Simulation summary

| crystal | system | functional | remark | energy relative to the F adatom [eV] |
|---|---|---|---|---|
| subsurface F interstitial in Mo(110) | the most weakly bound atom of an adsorbed layer of 5.3 F atoms/nm² (3 per cell), with the others left on the surface, most stable site 2.15 to 4.3 Å deep | BEEF-vdW on rescaled rev-vdW-DF2 geometries | the same calculation in rev-vdW-DF2 missed its lab check on pure metals | 5.24 |
| subsurface F interstitial in W(110) | the most weakly bound atom of an adsorbed layer of 5.3 F atoms/nm² (3 per cell), with the others left on the surface, most stable site up to 2.15 Å deep | rev-vdW-DF2 | this method missed its lab check on pure metals | 5.12 |
| subsurface interstitial F under the Si-terminated tetragonal MoSi2(112) surface | the most weakly bound atom of an adsorbed layer of 4.8 F atoms/nm² (4 per cell), with the others left on the surface, most stable site up to 2.15 Å deep | rev-vdW-DF2 | this method missed its lab check on pure metals; a host atom moved far off its site | 3.56 |
| subsurface interstitial F under the Cu(111) surface | the most weakly bound atom of an adsorbed layer of 9.9 F atoms/nm² (5 per cell), with the others left on the surface, most stable site 2.15 to 4.3 Å deep | RPBE on rescaled rev-vdW-DF2 geometries | the same calculation in rev-vdW-DF2 missed its lab check on pure metals; a host atom moved far off its site; metastable, as a structure with a displaced host atom lies lower | 2.07 |
| subsurface interstitial F under the Al(111) surface | 2.0 F atoms/nm², most stable site 2.15 to 4.3 Å deep | rev-vdW-DF2 | this method missed its lab check on pure metals; reference state: has an imaginary mode, so a lower structure may lie near | 1.55 |
| subsurface interstitial F under the Al/Sc-terminated Al3Sc(111) surface | the most weakly bound atom of an adsorbed layer of 4.6 F atoms/nm² (4 per cell), with the others left on the surface, most stable site up to 2.15 Å deep | RPBE on rescaled rev-vdW-DF2 geometries | the same calculation in rev-vdW-DF2 missed its lab check on pure metals; metastable, as a structure with another adatom moved lies lower | 1.44 |
| subsurface interstitial F under the Si-terminated C54-TiSi2(111) surface | axes a < b < c, the most weakly bound atom of an adsorbed layer of 10.3 F atoms/nm² (7 per cell), with the others left on the surface, most stable site up to 2.15 Å deep | r2SCAN+rVV10 on rescaled rev-vdW-DF2 geometries | the same calculation in rev-vdW-DF2 missed its lab check on pure metals; the clean surface is partly reconstructed; the layer reconstructs the surface, and other reconstructions may be lower | 4.14 |
| subsurface interstitial F under the Al/Ni-terminated NiAl(110) surface | 1.4 F atoms/nm², most stable site up to 2.15 Å deep | BEEF-vdW on rescaled rev-vdW-DF2 geometries | the same calculation in rev-vdW-DF2 missed its lab check on pure metals; reference state: has an imaginary mode, so a lower structure may lie near | 3.40 |
| atomic fluorine incorporated interstitially just below the Si-terminated (111) facet of CoSi2 | the most weakly bound atom of an adsorbed layer of 4.0 F atoms/nm² (2 per cell), with the others left on the surface, most stable site 2.58 to 5.16 Å deep | RPBE on rescaled rev-vdW-DF2 geometries | the same calculation in rev-vdW-DF2 missed its lab check on pure metals; the thin clean slab is slightly more stable with its upper planes slid; a whole plane shifted sideways, so it may depend on the slab's size | 4.02 |
| subsurface F interstitial in Ir(111) | the most weakly bound atom of an adsorbed layer of 10.3 F atoms/nm² (6 per cell), with the others left on the surface, most stable site 2.15 to 4.3 Å deep | r2SCAN+rVV10 on rescaled rev-vdW-DF2 geometries | the same calculation in rev-vdW-DF2 missed its lab check on pure metals | 6.22 |